Simulation summary

* orthorhombic antimony sulfide, I_S defect, on the 4c site with 3 Sb neighbours at a mean 2.63 Å: r2SCAN+rVV10 distance from the I atom to its nearest neighbour, Sb (charge +1) 3.07 Å, displacement of the I atom from the lattice site (charge +1) 0.34 Å, distance from the I atom to its nearest neighbour, Sb (charge -1) 3.07 Å, displacement of the I atom from the lattice site (charge -1) 0.32 Å